First-principles data

[r2SCAN+U] Ga2CrO5 in P63/mmc: theoretical band gap = 0.0 eV